Computed values

transition-state theory on optB88-vdW//r²SCAN+rVV10 run on a-TiO₂ slab with 4.1 surface OH per nm², reaction O-H* + HfCl4 → O-HfCl3* + HCl at a full inhibitor layer of butylphosphonic acid (bound by BuPO3H2 + OH* → PC4H10O3* + H2O; 3.4 per nm²), less one molecule per cell,, surface cell area 1.46 nm², p = 10 Pa (remark: not checked against measurements; from a constrained structure, not a true saddle; one patch of a glass that a learned potential made; the products lie above the transition state; the reference layer relaxed to a lower form; with estimated vibrations) finished: log10(net TOF / s⁻¹) at 150 °C, without competing reactions = -12.9, log10(net TOF / s⁻¹) at 250 °C, without competing reactions = -7.7, log10(net TOF / s⁻¹) at 350 °C, without competing reactions = -5.9
transition-state theory on r²SCAN+rVV10 run on bare W(110), reaction SiH2(NEt2)2 → SiH(NEt2)2* + H* (SiH2(NEt2)2 = bis(diethylamino)silane) at a full inhibitor layer of aniline (bound by aniline → C6H6N* + ½ H2; 2.0 per nm²), 1.48 nm² cell, gas at 10 Pa (remark: not checked against measurements; assumes that the H is carried off; from a constrained structure, not a true saddle; with estimated vibrations) finished: log10(net TOF / s⁻¹) at 150 °C, without competing reactions = 4.3, log10(net TOF / s⁻¹) at 250 °C, without competing reactions = 4.2, log10(net TOF / s⁻¹) at 350 °C, without competing reactions = 4.2
transition-state theory on ωB97M-V//r²SCAN+rVV10 run on amorphous Si₃N₄ surface with 4.3 NH₂ nm⁻² and 4.3 NH nm⁻², reaction Ru(tmm)(CO)3 → Ru(tmm)(CO)2* + CO (Ru(tmm)(CO)3 = tricarbonyl(trimethylenemethane)ruthenium) at a full inhibitor layer of acetylacetone (enol) (bound by Hacac + NH2* → C5H7O2* + NH3; 3.4 per nm²), surface cell area 1.16 nm², p = 10 Pa (remark: not checked against measurements; from a constrained structure, not a true saddle; its edge-sharing tetrahedra may be unusually reactive; one patch of a glass that a learned potential made; the final products' energy is unknown; the slab has a lower form; with estimated vibrations) finished: log10(net TOF / s⁻¹) at 150 °C, without competing reactions = -69.9, log10(net TOF / s⁻¹) at 250 °C, without competing reactions = -56.6, log10(net TOF / s⁻¹) at 350 °C, without competing reactions = -47.5
transition-state theory on optB88-vdW//r²SCAN+rVV10 run on a-SiO₂ slab with 4.1 surface OH per nm², reaction O-H* + Hf(NEtMe)4 → O-Hf(NEtMe)3* + HNEtMe (Hf(NEtMe)4 = tetrakis(ethylmethylamido)hafnium) at a full inhibitor layer of bis(dimethylamino)dimethylsilane (bound by SiMe2(NMe2)2 + H* → SiC4H12N* + C2H7N; 2.1 per nm²), surface cell area 1.45 nm², p = 10 Pa (remark: not checked against measurements; from a constrained structure, not a true saddle; one patch of a glass that a learned potential made; the slab has a lower form; with estimated vibrations) finished: log10(net TOF / s⁻¹) at 150 °C, without competing reactions = -4.3, log10(net TOF / s⁻¹) at 250 °C, without competing reactions = -5.0, log10(net TOF / s⁻¹) at 350 °C, without competing reactions = -5.5
transition-state theory on rev-vdW-DF2//r²SCAN+rVV10 run on a-Al₂O₃ slab with 7.2 surface OH per nm², reaction SiMe2(C2H4CF3)(NMe2) → SiMe2(C2H4CF3)* + NMe2* (SiMe2(C2H4CF3)(NMe2) = (dimethylamino)dimethyl(3,3,3-trifluoropropyl)silane), surface cell area 1.11 nm², p = 10 Pa (remark: this method missed its lab check on sticking probabilities; crowded by its periodic images; one patch of a glass that a learned potential made; other bonds change too; the product can fall back, so it assumes a further step that takes 1 s; the slab has a lower form; with estimated vibrations) finished: log10(net TOF / s⁻¹) at 150 °C, without competing reactions = -22.4, log10(net TOF / s⁻¹) at 250 °C, without competing reactions = -21.6, log10(net TOF / s⁻¹) at 350 °C, without competing reactions = -21.2, log10(net TOF / s⁻¹) at 450 °C, without competing reactions = -20.8
transition-state theory on r²SCAN+rVV10 run on clean (111) surface of copper, reaction SiH2(NEt2)2 → SiH(NEt2)2* + H* (SiH2(NEt2)2 = bis(diethylamino)silane), surface cell area 1.48 nm², p = 10 Pa (remark: this method missed its lab check on sticking probabilities; assumes that the H is carried off) finished: log10(net TOF / s⁻¹) at 150 °C, without competing reactions = 4.3, log10(net TOF / s⁻¹) at 250 °C, without competing reactions = 4.2, log10(net TOF / s⁻¹) at 350 °C, without competing reactions = 4.2, log10(net TOF / s⁻¹) at 450 °C, without competing reactions = 4.2
transition-state theory on rev-vdW-DF2//r²SCAN+rVV10 run on clean (110) surface of molybdenum, reaction MoOF4 → MoOF3* + F* at a full inhibitor layer of bis(dimethylamino)dimethylsilane (bound by SiMe2(NMe2)2 → SiC6H17N2* + ½ H2; 2.0 per nm²), surface cell area 1.54 nm², p = 10 Pa (remark: not checked against measurements; its electronic state is in doubt; the inhibitors move aside, over an unknown barrier; the product can fall back, so it assumes a further step that takes 1 s; with estimated vibrations) finished: log10(net TOF / s⁻¹) at 250 °C, without competing reactions = 1.7, log10(net TOF / s⁻¹) at 400 °C, without competing reactions = 1.4, log10(net TOF / s⁻¹) at 550 °C, without competing reactions = 1.1
transition-state theory on HSE06-D3(BJ)//r²SCAN+rVV10 run on a-HfO₂ slab with 6.7 surface OH per nm², reaction O-H* + HfCp(NMe2)3 → O-Hf(C5H5)(NMe2)2* + HNMe2 (HfCp(NMe2)3 = (cyclopentadienyl)tris(dimethylamido)hafnium) at a full inhibitor layer of trichloro(propyl)silane (bound by Si(nPr)Cl3 + H* → SiC3H7Cl2* + HCl; 2.5 per nm²), less one molecule per cell,, surface cell area 1.19 nm², p = 10 Pa (remark: not checked against measurements; a surface atom is drawn up, over an unknown barrier; from a constrained structure, not a true saddle; one patch of a glass that a learned potential made; the top may be a constrained point on the way into the layer; with estimated vibrations) finished: log10(net TOF / s⁻¹) at 150 °C, without competing reactions = -11.8, log10(net TOF / s⁻¹) at 250 °C, without competing reactions = -10.9, log10(net TOF / s⁻¹) at 350 °C, without competing reactions = -10.3
transition-state theory on rev-vdW-DF2//r²SCAN+rVV10 run on clean (0001) surface of ruthenium, reaction RuCp2 → C10H9Ru* + H* (by C-H scission; RuCp2 = bis(cyclopentadienyl)ruthenium) at a full inhibitor layer of 3-hexyne (bound by hexyne → C6H9* + ½ H2; 3.2 per nm²), surface cell area 1.57 nm², p = 10 Pa (remark: not checked against measurements; a higher saddle may lie on the way; assumes that the H is carried off; the inhibitors move aside, over an unknown barrier; with estimated vibrations) finished: log10(net TOF / s⁻¹) at 150 °C, without competing reactions = -28.6, log10(net TOF / s⁻¹) at 250 °C, without competing reactions = -23.2, log10(net TOF / s⁻¹) at 350 °C, without competing reactions = -19.5
transition-state theory on optB88-vdW//r²SCAN+rVV10 run on a-Ta₂O₅ slab with 4.7 surface OH per nm², reaction [C2H3O2]H* + Hf(NMe2)4 → [C2H3O2]Hf(NMe2)3* + HNMe2 (Hf(NMe2)4 = tetrakis(dimethylamido)hafnium) at a full inhibitor layer of acetic acid (bound by AcOH + OH* → C2H3O2* + H2O; 3.9 per nm²), less one molecule per cell,, surface cell area 1.27 nm², p = 10 Pa (remark: not checked against measurements; one patch of a glass that a learned potential made; the slab has a lower form; with estimated vibrations) finished: log10(net TOF / s⁻¹) at 150 °C, without competing reactions = 4.1, log10(net TOF / s⁻¹) at 250 °C, without competing reactions = 3.9, log10(net TOF / s⁻¹) at 350 °C, without competing reactions = 2.5
transition-state theory on optB88-vdW//r²SCAN+rVV10 run on clean C54-TiSi₂(001), reaction Hf(NMe2)4 → C8H23HfN4* + H* (by C-H scission; Hf(NMe2)4 = tetrakis(dimethylamido)hafnium) at a full inhibitor layer of aniline (bound by aniline → C6H6N* + H*; 4.5 per nm²), less one molecule per cell,, surface cell area 1.57 nm², p = 10 Pa (remark: not checked against measurements; assumes that the H is carried off; other bonds change too; the inhibitors move aside, over an unknown barrier; the slab has a lower form; with estimated vibrations) finished: log10(net TOF / s⁻¹) at 150 °C, without competing reactions = -18.8, log10(net TOF / s⁻¹) at 250 °C, without competing reactions = -16.6, log10(net TOF / s⁻¹) at 350 °C, without competing reactions = -15.0
transition-state theory on optB88-vdW//r²SCAN+rVV10 run on amorphous WO₃ slab with a surface OH density of 4.1 per nm², modeling the native oxide on tungsten, reaction Hf(NMe2)4 → HfC8H24N4(H2)* (in which the surface's O-H bond parts, with what it took from the surface in brackets; Hf(NMe2)4 = tetrakis(dimethylamido)hafnium), surface cell area 1.46 nm², p = 10 Pa (remark: r2SCAN+rVV10 missed its lab check on sticking probabilities; no saddle was found; one patch of a glass that a learned potential made; the product can fall back, so it assumes a further step that takes 1 s) finished: log10(net TOF / s⁻¹) at 150 °C, without competing reactions = 4.1, log10(net TOF / s⁻¹) at 250 °C, without competing reactions = 4.1, log10(net TOF / s⁻¹) at 350 °C, without competing reactions = 4.0, log10(net TOF / s⁻¹) at 450 °C, without competing reactions = 3.7
transition-state theory on HSE06-D3(BJ)//r²SCAN+rVV10 run on amorphous MoO₃, OH coverage 4.1 nm⁻² (native MoOx model), reaction [C4H9O3P]H* + HfCl4 → [C4H9O3P]HfCl3* + HCl at a full inhibitor layer of butylphosphonic acid (bound by BuPO3H2 + OH* → PC4H10O3* + H2O; 3.4 per nm²), surface cell area 1.46 nm², p = 10 Pa (remark: not checked against measurements; a chelated product may be lower; a structure isn't fully relaxed; from a constrained structure, not a true saddle; one patch of a glass that a learned potential made; with estimated vibrations) finished: log10(net TOF / s⁻¹) at 150 °C, without competing reactions = 4.2, log10(net TOF / s⁻¹) at 250 °C, without competing reactions = 4.1, log10(net TOF / s⁻¹) at 350 °C, without competing reactions = 4.1
transition-state theory on optB88-vdW//r²SCAN+rVV10 run on Si(100)-(2×1) with H-Si-Si-H surface dimers (one H per dimer atom), reaction Si-H* + Hacac → Si-acac* + H2 (Hacac = acetylacetone (enol)), surface cell area 1.18 nm², p = 10 Pa (remark: r2SCAN+rVV10 missed its lab check on sticking probabilities; a higher saddle may lie on the way) finished: log10(net TOF / s⁻¹) at 150 °C, without competing reactions = -9.4, log10(net TOF / s⁻¹) at 250 °C, without competing reactions = -7.7, log10(net TOF / s⁻¹) at 350 °C, without competing reactions = -6.5, log10(net TOF / s⁻¹) at 450 °C, without competing reactions = -5.7